rev-vdW-DF2 gives adsorbed CCCHCHCCC on Ru(0001) a nearest surface Ru distance from adsorbate C of 1.97 Å, a longest C–C bond in the adsorbed species of 1.44 Å and a r_max(C–H), adsorbate-internal bonds of 1.10 Å.